Within r2SCAN meta-GGA, Li3Be2B (R-3m, No. 166) (NM calculation) is found to have a density of 0.93 g/cm3, a cohesive energy Ec of 3.10 eV/atom and a total density of states (TDOS) at EF of 0.25 per eV per atom. Cu4MnSe4 (P-43m) was studied in r2SCAN meta-GGA, where its largest site-resolved magnetic moment equals 3.77 μ_B, its Js equals 0.00 T, its absolute spin polarisation at the Fermi level equals 0.0 % and its magnetic energy difference ΔE = E_other − EFM (lowest-energy other order) equals -9 meV per magnetic atom. double perovskite Ba2CaOsO6 was studied in r2SCAN meta-GGA, where its density equals 6.82 g/cm3, its cohesive energy Ec equals 5.65 eV/atom and its total density of states (TDOS) at EF equals 0.52 per eV per atom. Cs2TlYF6 (Fm-3m) was studied in r2SCAN meta-GGA, where its formation energy equals -3.34 eV/atom.